| formula | space group | case | experiment | theory | theoretical direct band gap [eV] |
|---|---|---|---|---|---|
| Zn5SeTe4 | I-4m2 | (100) surface, 6.4 Å film | - | HISS | 2.707 |
| Ag₂Ba₂Se₅Th | C2/m, No. 12 | (100) facet, thickness t = 12.7 Å | - | HSE06 | 2.008 |
| 4H-cadmium(II) bromide | - | atomically thin sheet, 4 monolayers | bulk CdBr2 (R-3m): band gap 4.47 eV | HSE06+D3 | 4.195 |
| LiNbO3-type MgTiO3 | R3c | - | MgTiO3 (geikielite, R-3): band gap 3.7 eV | vdW-DF3-opt1 | 3.765 |